Relaxed structures from a DFT study of an O vacancy near the interface of SiO2 on the polar faces of 4H-SiC

They can include metastable forms and reference structures, such as a clean host or a free molecule. Learned potentials proposed many of the starting structures, and made any amorphous part.

A reaction's end (C91H11NO62Si120), relaxed in r2SCAN:
285
Lattice="11.0972 0 0 -0.4268 11.089 0 -0.8096 0.6209 25.9901" pbc="T T T"
C 4.063 4.636 0.49
C 4.934 1.633 0.643
C 3.17 7.623 0.61
C 7.961 1.041 0.733
C 0.977 5.298 0.721
C 6.16 6.864 0.693
C 8.274 9.033 0.689
C 2.32 10.559 0.748
C 10.853 0.109 0.764
C 1.887 2.381 0.752
C 10.014 3.051 0.784
C 7.034 3.89 0.772
C 9.19 6.068 0.794
C 0.183 8.289 0.792
C 5.305 9.818 0.772
Si 3.626 2.899 1.225
Si 2.756 5.852 1.162
Si 6.597 2.176 1.345
Si 5.739 5.131 1.286
Si 7.857 7.323 1.338
Si 4.877 8.086 1.321
Si 1.896 8.817 1.332
Si 7.033 10.323 1.268
Si 1.462 0.66 1.374
Si 0.607 3.578 1.38
Si 8.739 4.32 1.381
Si -0.223 6.584 1.425
Si 9.983 9.499 1.372
Si 4.034 11.043 1.356
Si 9.634 1.364 1.493
C 2.75 5.845 3.118
C 6.593 2.154 3.231
C 3.619 2.901 3.155
C 5.726 5.114 3.188
C 7.876 7.321 3.223
C 4.875 8.074 3.207
C 1.903 8.806 3.222
C 7.032 10.314 3.186
C 4.033 11.038 3.235
C 1.468 0.67 3.254
C 9.6 1.389 3.327
C 0.618 3.61 3.258
C 8.734 4.36 3.255
C -0.223 6.573 3.28
C 9.997 9.522 3.253
Si 5.307 3.39 3.838
Si 2.339 4.128 3.817
Si 7.436 5.598 3.848
Si 4.446 6.344 3.818
Si 1.495 7.074 3.845
Si 6.589 8.572 3.83
Si 6.168 0.431 3.858
Si 3.183 1.181 3.852
Si 0.209 1.897 3.918
Si 8.297 2.636 3.886
Si 10.444 4.847 3.887
Si 9.58 7.805 3.884
Si 3.604 9.309 3.859
Si 0.617 10.028 3.875
Si 8.724 10.752 3.896
C 5.308 3.385 5.74
C 2.338 4.13 5.73
C 7.437 5.601 5.741
C 4.449 6.348 5.723
C 1.488 7.078 5.743
C 6.585 8.569 5.731
C 6.165 0.421 5.751
C 3.179 1.177 5.756
C 0.196 1.901 5.792
C 8.293 2.637 5.767
C 10.439 4.854 5.766
C 9.58 7.811 5.767
C 3.602 9.308 5.755
C 0.616 10.034 5.771
C 8.719 10.759 5.777
Si 1.476 0.673 6.404
Si 9.574 1.4 6.388
Si 6.58 2.143 6.377
Si 3.607 2.898 6.386
Si 0.635 3.634 6.381
Si 8.723 4.367 6.372
Si 5.724 5.117 6.359
Si 2.757 5.849 6.381
Si -0.221 6.584 6.372
Si 7.859 7.333 6.363
Si 4.879 8.072 6.37
Si 1.902 8.803 6.389
Si 10.005 9.536 6.401
Si 7.01 10.282 6.395
Si 4.031 11.031 6.39
C 8.724 4.367 8.249
C 5.718 5.121 8.243
C -0.22 6.591 8.249
C 7.854 7.342 8.24
C 1.471 0.678 8.294
C 9.569 1.399 8.261
C 6.573 2.135 8.261
C 3.605 2.894 8.286
C 0.637 3.636 8.261
C 2.751 5.85 8.28
C 4.878 8.073 8.267
C 1.898 8.805 8.281
C 10.002 9.544 8.287
C 7.006 10.288 8.288
C 4.026 11.029 8.288
Si 6.984 3.868 8.839
Si 9.154 6.124 8.832
Si 7.866 0.926 8.921
Si 4.874 1.66 8.943
Si 1.901 2.409 8.93
Si 10.031 3.115 8.857
Si 4.025 4.617 8.921
Si 1.044 5.355 8.917
Si 6.155 6.841 8.892
Si 3.179 7.575 8.921
Si 0.189 8.31 8.91
Si 8.286 9.057 8.913
Si 5.3 9.794 8.928
Si 2.323 10.531 8.922
Si -0.672 11.275 8.916
C 10.04 3.105 10.719
C 6.974 3.861 10.689
C 9.151 6.133 10.681
C 7.866 0.934 10.833
C 1.896 2.419 10.837
C 4.026 4.619 10.828
C 1.04 5.354 10.828
C 6.154 6.842 10.789
C 3.18 7.578 10.827
C 0.181 8.307 10.803
C 8.28 9.061 10.812
C 5.297 9.796 10.834
C 2.314 10.534 10.812
C -0.679 11.285 10.811
C 4.868 1.66 10.872
Si 8.721 4.367 11.11
Si 1.461 0.686 11.425
Si 5.759 5.104 11.395
Si -0.27 6.573 11.412
Si 7.869 7.312 11.4
Si 1.886 8.809 11.435
Si 9.999 9.554 11.415
Si 9.574 1.436 11.466
Si 6.594 2.178 11.455
Si 3.59 2.91 11.508
Si 0.592 3.632 11.469
Si 2.753 5.854 11.465
Si 4.888 8.072 11.471
Si 7.002 10.298 11.464
Si 4.008 11.008 11.493
C 8.726 4.353 12.834
C 1.462 0.688 13.285
C 5.801 5.093 13.274
C -0.301 6.547 13.315
C 7.884 7.286 13.297
C 1.866 8.806 13.312
C 9.998 9.571 13.288
C 9.567 1.463 13.448
C 6.605 2.198 13.378
C 0.552 3.637 13.427
C 2.771 5.87 13.371
C 4.902 8.067 13.408
C 6.992 10.306 13.365
C 3.998 10.989 13.415
C 3.57 2.929 13.471
Si 7.62 5.452 13.808
Si 8.337 2.894 13.89
Si 10.18 4.805 13.867
Si 4.544 6.314 13.93
Si 1.407 7.082 13.916
Si 9.578 7.826 13.872
Si 0.604 10.053 13.903
Si 6.129 0.471 13.997
Si 3.148 1.158 13.984
Si 0.208 1.885 14.009
Si 5.333 3.427 13.969
Si 6.638 8.541 13.975
Si 8.708 10.789 13.96
Si 2.24 4.205 14.056
Si 3.545 9.221 14.064
C 8.698 4.423 15.158
H 1.249 7.151 15.363
O 9.509 7.953 15.507
O 0.661 10.217 15.55
O 5.914 0.636 15.597
O 2.941 1.048 15.627
O 5.487 3.636 15.603
O 4.805 6.189 15.556
O 6.953 8.571 15.606
O 8.712 10.52 15.595
O 0.401 1.66 15.673
O 2.011 4.482 15.675
O 3.341 8.934 15.679
Si 1.508 0.551 16.239
H 8.676 4.464 16.242
Si 8.444 9.005 16.152
Si 5.202 4.944 16.524
H 10.325 1.585 17.073
Si 2.41 5.15 17.109
O 2.409 6.763 17.108
Si 5.962 0.82 17.206
Si 3.131 8.235 17.16
O 7.345 1.668 17.438
O 3.903 4.616 17.424
O 6.324 5.24 17.638
O 8.654 8.931 17.733
O 5.596 10.376 17.744
O 4.563 8.076 17.841
O 1.181 11.506 17.841
O 9.928 1.378 17.932
O 2.131 9.136 18.084
O 1.535 4.539 18.328
Si 8.579 2.124 18.366
O 8.789 3.739 18.358
O 8.996 6.411 18.669
Si 5.548 9.052 18.772
Si 4.665 2.074 18.859
Si 8.324 7.865 18.918
Si 1.427 10.309 18.94
O 6.711 7.852 18.989
O 3.112 2.543 19.119
Si 5.954 4.905 19.224
O 5.598 3.324 19.283
Si 8.778 4.977 19.408
H 7.657 10.364 19.362
Si 2.007 3.621 19.595
O -0.012 9.924 19.567
H 4.899 5.74 19.782
O 8.236 1.621 19.867
N 6.799 10.164 19.863
O 4.992 0.94 19.991
O 4.478 9.3 20.008
H 6.372 11.066 20.046
O 7.316 5.071 20.096
O 0.679 2.88 20.178
O 2.341 10.727 20.241
O 8.988 8.501 20.26
O 9.898 4.718 20.538
Si 3.93 10.677 20.622
H 7.047 9.716 20.737
O 2.54 4.586 20.829
Si 10.064 9.604 20.772
Si -0.374 3.517 21.249
Si 8.758 1.187 21.326
O 9.227 10.914 21.264
O 1.107 6.661 21.695
O 9.722 2.389 21.802
O -0.23 8.959 22.019
Si 1.746 5.22 22.106
O 4.548 10.753 22.133
O 7.402 0.977 22.23
O 0.515 4.189 22.441
Si 0.237 7.582 22.708
Si 5.638 11.554 23.042
O 10.012 6.739 23.165
O 2.596 5.519 23.453
O 5.232 1.575 23.833
O 1.175 7.893 23.998
O 8.841 4.454 24.097
O 4.123 3.698 24.224
O 6.155 10.631 24.25
O 9.776 2.035 24.339
O 5.107 5.988 24.311
O 3.953 8.184 24.258
O 6.695 8.241 24.276
O 2.386 10.109 24.318
O 8.707 10.389 24.324
O 0.002 11.234 24.328
O 2.632 1.577 24.358
Si 9.614 5.865 24.459
Si 3.7 5.179 24.592
Si 2.45 8.552 24.746
Si 4.081 2.203 24.752
Si 5.334 7.513 24.817
Si 7.316 9.677 24.826
Si 1.504 11.315 24.895
Si 9.64 11.627 24.894
Si 8.8 3.123 25.051
O 7.446 2.14 25.323
O -0.073 5.657 25.28
O 8.58 6.769 25.334
H 0.992 3.013 25.647
H 6.256 4.496 25.667
H -0.649 8.863 25.687
H 4.465 10.452 25.669

A reaction's end (C91H11NO62Si120), relaxed in r2SCAN:
285
Lattice="11.0972 0 0 -0.4268 11.089 0 -0.8096 0.6209 25.9901" pbc="T T T"
C 4.053 4.64 0.488
C 4.924 1.628 0.645
C 3.168 7.635 0.605
C 10.833 0.131 0.729
C 1.863 2.393 0.727
C 9.945 3.063 0.68
C 6.154 6.859 0.702
C 8.26 9.037 0.694
C 2.3 10.576 0.742
C 7.928 1.006 0.781
C 7.011 3.885 0.794
C 1.004 5.339 0.76
C 9.196 6.063 0.787
C 0.174 8.3 0.785
C 5.296 9.817 0.784
Si 3.605 2.902 1.215
Si 2.764 5.87 1.197
Si 0.557 3.59 1.313
Si 5.725 5.13 1.299
Si 7.86 7.321 1.331
Si 4.872 8.088 1.328
Si 1.886 8.83 1.322
Si 7.02 10.318 1.301
Si 1.434 0.675 1.356
Si 9.612 1.393 1.444
Si 6.584 2.164 1.372
Si 8.73 4.316 1.367
Si -0.226 6.6 1.438
Si 9.972 9.519 1.354
Si 4.019 11.041 1.356
C 3.603 2.907 3.146
C 2.754 5.859 3.136
C 1.451 0.682 3.241
C 6.572 2.159 3.25
C 0.594 3.623 3.217
C 8.721 4.364 3.248
C 5.714 5.12 3.196
C 7.869 7.324 3.219
C 4.868 8.079 3.213
C 1.894 8.816 3.216
C 9.988 9.535 3.241
C 7.018 10.311 3.206
C 4.019 11.042 3.235
C 9.59 1.406 3.3
C -0.235 6.587 3.287
Si 3.166 1.188 3.842
Si 5.291 3.396 3.841
Si 2.318 4.135 3.797
Si 7.429 5.601 3.844
Si 4.442 6.352 3.831
Si 1.486 7.085 3.844
Si 6.583 8.574 3.835
Si 6.155 0.434 3.863
Si 0.19 1.912 3.895
Si 8.287 2.641 3.878
Si 10.428 4.853 3.874
Si 9.57 7.819 3.879
Si 3.594 9.314 3.857
Si 0.605 10.04 3.863
Si 8.716 10.77 3.881
C 3.168 1.184 5.749
C 5.294 3.393 5.742
C 2.324 4.136 5.718
C 7.428 5.607 5.74
C 4.442 6.355 5.731
C 1.479 7.087 5.741
C 6.577 8.573 5.735
C 6.153 0.427 5.754
C 0.185 1.912 5.778
C 8.282 2.643 5.763
C 10.428 4.861 5.758
C 9.569 7.822 5.763
C 3.593 9.314 5.754
C 0.607 10.042 5.762
C 8.711 10.771 5.768
Si 1.464 0.683 6.391
Si 9.564 1.41 6.378
Si 6.57 2.15 6.373
Si 3.594 2.905 6.377
Si 0.623 3.641 6.37
Si 8.713 4.372 6.365
Si 5.716 5.123 6.359
Si 2.746 5.855 6.373
Si -0.232 6.591 6.362
Si 7.851 7.339 6.36
Si 4.871 8.079 6.37
Si 1.891 8.812 6.382
Si 9.995 9.547 6.391
Si 7.002 10.29 6.389
Si 4.02 11.038 6.385
C 8.714 4.373 8.246
C 5.712 5.126 8.244
C -0.23 6.597 8.242
C 7.846 7.348 8.239
C 1.461 0.686 8.285
C 9.56 1.407 8.255
C 6.565 2.142 8.259
C 3.595 2.901 8.28
C 0.627 3.643 8.252
C 2.742 5.856 8.274
C 4.87 8.081 8.266
C 1.889 8.813 8.275
C 9.993 9.552 8.28
C 6.998 10.296 8.285
C 4.017 11.036 8.284
Si 10.022 3.122 8.848
Si 6.976 3.872 8.839
Si 9.145 6.13 8.827
Si 7.857 0.933 8.916
Si 4.866 1.667 8.936
Si 1.892 2.417 8.919
Si 4.017 4.624 8.914
Si 1.035 5.362 8.906
Si 6.148 6.847 8.889
Si 3.171 7.582 8.912
Si 0.179 8.317 8.898
Si 8.278 9.064 8.906
Si 5.293 9.801 8.922
Si 2.313 10.539 8.912
Si -0.681 11.283 8.906
C 10.032 3.113 10.713
C 6.966 3.863 10.693
C 9.141 6.137 10.678
C 7.858 0.94 10.833
C 1.889 2.426 10.828
C 4.019 4.626 10.823
C 1.032 5.361 10.818
C 6.147 6.847 10.788
C 3.173 7.585 10.82
C 0.172 8.313 10.791
C 8.272 9.067 10.808
C 5.291 9.803 10.83
C 2.307 10.542 10.803
C -0.687 11.292 10.801
C 4.862 1.667 10.869
Si 8.713 4.371 11.108
Si 1.454 0.693 11.411
Si 5.752 5.109 11.393
Si -0.278 6.579 11.398
Si 7.861 7.318 11.396
Si 1.875 8.816 11.417
Si 9.992 9.562 11.402
Si 9.568 1.443 11.457
Si 6.586 2.179 11.462
Si 3.584 2.917 11.497
Si 0.585 3.64 11.455
Si 2.746 5.861 11.454
Si 4.882 8.078 11.464
Si 6.994 10.303 11.461
Si 4.002 11.015 11.483
C 8.717 4.355 12.833
C 1.457 0.697 13.271
C 5.795 5.098 13.276
C -0.308 6.552 13.301
C 7.878 7.292 13.295
C 1.854 8.813 13.293
C 9.993 9.578 13.274
C 9.563 1.471 13.44
C 6.597 2.194 13.404
C 0.547 3.645 13.412
C 2.765 5.877 13.363
C 4.898 8.075 13.406
C 6.987 10.309 13.365
C 3.993 10.996 13.407
C 3.566 2.936 13.459
Si 7.617 5.458 13.807
Si 8.334 2.898 13.895
Si 10.175 4.812 13.858
Si 4.537 6.321 13.923
Si 1.398 7.089 13.897
Si 9.575 7.834 13.857
Si 0.597 10.063 13.887
Si 8.706 10.798 13.947
Si 6.122 0.459 14.017
Si 3.144 1.167 13.966
Si 0.205 1.895 13.993
Si 5.326 3.433 13.972
Si 2.235 4.208 14.036
Si 6.638 8.547 13.979
Si 3.532 9.23 14.031
C 8.7 4.428 15.159
H 1.233 7.161 15.343
O 9.518 7.963 15.49
O 0.659 10.232 15.535
O 5.895 0.525 15.636
O 2.947 1.061 15.608
O 5.475 3.648 15.61
O 4.792 6.202 15.554
O 6.963 8.583 15.615
O 3.302 8.943 15.648
O 8.719 10.535 15.581
O 0.413 1.683 15.656
O 2.012 4.467 15.658
Si 8.465 9.023 16.143
Si 1.513 0.568 16.217
H 8.682 4.469 16.244
Si 5.192 4.96 16.524
H 10.355 1.714 17.041
Si 2.394 5.129 17.093
O 2.377 6.745 17.088
Si 3.05 8.225 17.095
Si 6.039 0.827 17.226
O 7.366 1.768 17.317
O 3.895 4.633 17.428
O 6.302 5.293 17.649
O 8.725 8.958 17.713
O 1.65 0.431 17.815
O 4.516 8.102 17.755
O 9.954 1.45 17.882
O 5.88 10.427 17.887
O 2.089 9.112 18.051
Si 8.569 2.104 18.342
O 1.515 4.518 18.303
O 8.739 3.726 18.459
Si 5.503 9.026 18.627
O 8.907 6.455 18.685
Si 4.671 2.072 18.879
Si 8.358 7.968 18.934
Si 1.44 10.322 18.911
O 6.748 8.076 19.04
O 3.103 2.527 19.087
Si 5.929 4.927 19.227
O 5.583 3.351 19.266
Si 8.74 5.021 19.437
O -0.005 10.016 19.546
Si 1.98 3.591 19.57
O 8.153 1.394 19.741
H 4.875 5.772 19.778
O 4.73 9.405 19.986
O 5.002 1.015 20.066
O 0.625 2.878 20.13
O 7.272 5.099 20.137
O 2.435 10.657 20.168
O 9.037 8.542 20.273
O 9.893 4.803 20.543
Si 4.009 10.699 20.605
O 2.534 4.543 20.801
Si 10.095 9.659 20.766
Si 8.677 1.12 21.238
Si -0.43 3.528 21.201
O 9.246 10.934 21.303
O 9.543 2.449 21.632
O 1.138 6.632 21.666
O -0.108 9.014 21.948
Si 1.736 5.175 22.081
O 7.334 0.93 22.17
O 4.484 10.683 22.152
O 0.505 4.142 22.388
H 7.675 3.602 22.598
Si 0.326 7.637 22.656
Si 5.607 11.472 23.018
O 10.087 6.886 23.186
O 2.596 5.424 23.434
H 6.42 2.972 23.493
N 7.224 3.595 23.509
H 6.871 4.542 23.64
O 5.201 1.536 23.783
O 1.303 7.935 23.903
O 9.342 4.485 24.055
O 9.559 1.968 24.214
O 6.147 10.586 24.234
O 4.23 3.698 24.259
O 5.091 6.005 24.291
O 4.001 8.248 24.27
O 6.727 8.204 24.302
O 2.392 10.165 24.339
O 8.72 10.336 24.324
O -0.022 11.319 24.307
O 2.619 1.623 24.356
Si 9.793 5.954 24.471
Si 3.696 5.164 24.597
Si 2.492 8.603 24.746
Si 4.086 2.19 24.759
Si 8.604 3.169 24.828
Si 5.343 7.521 24.833
Si 7.323 9.657 24.831
Si 1.476 11.359 24.892
Si 9.583 11.649 24.853
O 0.103 5.913 25.299
O 8.602 6.686 25.326
O 7.337 2.044 25.393
H 0.981 3.011 25.62
H 6.205 4.48 25.694
H -0.659 8.867 25.68
H 4.474 10.454 25.681

A reaction's end (C91H11NO62Si120), relaxed in r2SCAN:
285
Lattice="11.0972 0 0 -0.4268 11.089 0 -0.8096 0.6209 25.9901" pbc="T T T"
C 4.051 4.639 0.498
C 4.919 1.642 0.64
C 3.163 7.631 0.617
C 7.951 1.045 0.724
C 1.875 2.387 0.748
C 0.962 5.306 0.715
C 6.147 6.867 0.689
C 8.262 9.034 0.684
C 2.308 10.564 0.744
C 10.84 0.116 0.755
C 10.002 3.059 0.776
C 7.023 3.895 0.765
C 9.173 6.072 0.805
C 0.172 8.294 0.789
C 5.293 9.823 0.771
Si 3.614 2.904 1.226
Si 2.745 5.859 1.159
Si 6.586 2.18 1.335
Si 5.729 5.135 1.284
Si 7.843 7.327 1.337
Si 4.869 8.091 1.321
Si 1.886 8.823 1.329
Si 7.023 10.327 1.259
Si 4.022 11.048 1.35
Si 1.449 0.666 1.366
Si 0.595 3.585 1.372
Si 8.727 4.323 1.381
Si -0.235 6.59 1.422
Si 9.971 9.504 1.363
Si 9.623 1.37 1.484
C 2.742 5.85 3.114
C 1.459 0.675 3.247
C 6.585 2.157 3.223
C 3.61 2.905 3.153
C 5.72 5.118 3.184
C 7.867 7.326 3.221
C 4.869 8.079 3.205
C 1.896 8.811 3.219
C 9.99 9.527 3.245
C 7.025 10.318 3.18
C 4.025 11.043 3.229
C 9.593 1.395 3.319
C 0.61 3.615 3.251
C 8.726 4.362 3.253
C -0.23 6.578 3.276
Si 6.162 0.436 3.849
Si 3.175 1.185 3.845
Si 5.301 3.393 3.831
Si 2.331 4.133 3.811
Si 7.429 5.601 3.843
Si 4.44 6.348 3.812
Si 1.488 7.079 3.839
Si 6.583 8.578 3.825
Si 0.201 1.902 3.909
Si 8.289 2.639 3.879
Si 10.436 4.85 3.88
Si 9.573 7.81 3.876
Si 3.597 9.313 3.852
Si 0.61 10.033 3.866
Si 8.717 10.757 3.886
C 6.162 0.426 5.742
C 3.176 1.181 5.749
C 5.305 3.389 5.733
C 2.335 4.133 5.724
C 7.434 5.604 5.735
C 4.446 6.351 5.717
C 1.486 7.081 5.736
C 6.582 8.574 5.725
C 3.599 9.312 5.748
C 0.193 1.905 5.784
C 8.289 2.639 5.76
C 10.435 4.857 5.76
C 9.577 7.815 5.758
C 0.614 10.038 5.762
C 8.716 10.763 5.767
Si 1.474 0.677 6.394
Si 9.571 1.404 6.377
Si 6.577 2.146 6.369
Si 3.605 2.901 6.377
Si 0.632 3.637 6.372
Si 8.719 4.369 6.364
Si 5.722 5.119 6.351
Si 2.755 5.853 6.372
Si -0.224 6.587 6.361
Si 7.857 7.336 6.352
Si 4.877 8.076 6.36
Si 1.9 8.807 6.378
Si 10.003 9.54 6.388
Si 7.008 10.287 6.385
Si 4.029 11.035 6.38
C 8.724 4.368 8.242
C 5.72 5.122 8.236
C -0.219 6.593 8.238
C 7.856 7.343 8.227
C 1.472 0.682 8.284
C 9.569 1.403 8.251
C 6.574 2.139 8.253
C 3.607 2.897 8.278
C 0.637 3.639 8.252
C 2.753 5.853 8.271
C 4.879 8.077 8.255
C 1.9 8.809 8.27
C 10.005 9.547 8.272
C 7.008 10.292 8.277
C 4.027 11.034 8.278
Si 10.032 3.118 8.847
Si 6.986 3.869 8.834
Si 9.156 6.125 8.82
Si 7.866 0.93 8.911
Si 4.876 1.664 8.934
Si 1.903 2.413 8.919
Si 4.027 4.621 8.911
Si 1.047 5.358 8.904
Si 6.158 6.844 8.878
Si 3.182 7.578 8.908
Si 0.191 8.312 8.893
Si 8.29 9.058 8.894
Si 5.302 9.798 8.913
Si 2.325 10.535 8.909
Si -0.671 11.278 8.901
C 10.045 3.107 10.71
C 6.977 3.861 10.688
C 9.156 6.13 10.669
C 7.869 0.937 10.824
C 1.902 2.423 10.829
C 4.031 4.624 10.82
C 1.046 5.355 10.814
C 6.16 6.846 10.773
C 3.187 7.581 10.814
C 0.188 8.308 10.784
C 8.29 9.058 10.786
C 5.303 9.801 10.816
C 2.321 10.537 10.798
C -0.675 11.288 10.793
C 4.873 1.665 10.867
Si 8.726 4.367 11.104
Si 1.464 0.687 11.405
Si 5.765 5.112 11.382
Si -0.263 6.573 11.393
Si 7.876 7.312 11.38
Si 1.89 8.812 11.415
Si 10.006 9.555 11.39
Si 7.016 10.291 11.437
Si 9.578 1.437 11.453
Si 6.597 2.176 11.459
Si 3.596 2.916 11.498
Si 0.598 3.635 11.456
Si 2.758 5.859 11.452
Si 4.897 8.079 11.452
Si 4.015 11.012 11.478
C 8.733 4.349 12.829
C 1.466 0.689 13.265
C 5.809 5.109 13.263
C -0.289 6.545 13.292
C 7.897 7.283 13.271
C 1.873 8.809 13.291
C 10.01 9.57 13.257
C 7.02 10.288 13.321
C 9.573 1.461 13.432
C 6.608 2.191 13.406
C 0.56 3.64 13.415
C 2.778 5.875 13.362
C 4.917 8.08 13.387
C 4.011 10.997 13.402
C 3.58 2.938 13.475
Si 7.634 5.457 13.797
Si 9.591 7.826 13.839
Si 3.151 1.159 13.95
Si 8.348 2.891 13.891
Si 10.189 4.809 13.856
Si 4.548 6.335 13.909
Si 1.412 7.088 13.9
Si 0.607 10.051 13.878
Si 8.722 10.78 13.94
Si 6.169 0.422 13.987
Si 0.21 1.886 13.99
Si 5.347 3.45 13.958
Si 2.241 4.214 14.049
Si 6.663 8.538 13.96
Si 3.554 9.231 14.031
C 8.714 4.426 15.155
H 1.251 7.157 15.347
O 4.798 6.265 15.545
O 9.537 7.947 15.463
O 0.651 10.209 15.529
O 2.911 1.045 15.592
O 5.525 3.753 15.592
O 6.994 8.547 15.59
O 3.337 8.94 15.643
O 8.74 10.508 15.569
O 5.674 11.437 15.587
O 0.391 1.663 15.654
O 2.004 4.491 15.673
Si 8.486 8.999 16.145
Si 1.474 0.542 16.219
H 8.698 4.469 16.242
Si 5.194 5.05 16.533
H 5.16 2.643 16.867
H 3.912 1.619 17.007
H 10.222 1.709 17.04
Si 2.396 5.171 17.104
O 2.449 6.781 17.094
Si 3.127 8.27 17.121
Si 6.015 0.44 17.221
O 3.894 4.642 17.41
O 7.195 1.634 17.481
N 4.781 1.908 17.459
H 4.301 10.755 17.509
O 6.271 5.35 17.687
O 8.826 8.866 17.694
O 1.656 0.429 17.816
O 4.594 8.151 17.785
O 9.852 1.453 17.893
O 6.444 10.236 17.89
O 2.102 9.103 18.059
O 1.516 4.588 18.331
Si 8.444 2.053 18.389
O 8.597 3.692 18.512
Si 5.704 8.991 18.621
O 9.016 6.385 18.662
Si 8.46 7.893 18.923
Si 1.511 10.332 18.928
Si 4.55 2.369 19.128
O 6.844 7.918 19.059
Si 5.889 5.162 19.3
O 2.983 2.613 19.382
O 5.435 3.623 19.534
Si 8.691 5.003 19.46
Si 1.868 3.734 19.678
O 0.109 10.041 19.667
O 8.142 1.427 19.846
H 4.855 6.081 19.758
O 5.106 1.099 19.938
O 4.96 9.514 19.96
O 2.578 10.69 20.112
O 0.533 2.99 20.197
O 7.252 5.28 20.157
O 9.138 8.508 20.246
Si 4.152 10.776 20.529
O 9.778 4.79 20.629
Si -0.983 9.667 20.801
O 2.42 4.693 20.885
Si 8.691 1.134 21.312
Si -0.51 3.567 21.307
O 9.228 10.92 21.308
O 9.587 2.409 21.77
O 1.034 6.712 21.756
O -0.214 9.043 22.085
O 4.537 10.825 22.1
Si 1.633 5.267 22.186
O 7.386 0.969 22.276
O 0.405 4.222 22.499
Si 0.186 7.65 22.765
Si 5.625 11.558 23.058
O 9.953 6.809 23.2
O 2.516 5.532 23.517
O 5.22 1.577 23.859
O 8.822 4.466 24.089
O 1.133 7.918 24.057
O 4.083 3.705 24.211
O 9.78 2.05 24.329
O 5.07 5.99 24.306
O 3.933 8.188 24.257
O 6.679 8.234 24.274
O 2.384 10.121 24.321
O 8.678 10.404 24.321
O 6.109 10.612 24.264
O -0.014 11.23 24.327
O 2.608 1.587 24.357
Si 9.581 5.882 24.463
Si 3.666 5.183 24.605
Si 4.057 2.212 24.75
Si 5.315 7.514 24.811
Si 2.438 8.567 24.759
Si 7.294 9.675 24.817
Si 1.488 11.32 24.891
Si 9.623 11.635 24.882
Si 8.794 3.131 25.039
O 7.448 2.137 25.315
O -0.102 5.665 25.276
O 8.541 6.767 25.348
H 0.985 3.021 25.643
H 6.247 4.505 25.661
H -0.657 8.867 25.684
H 4.453 10.455 25.669
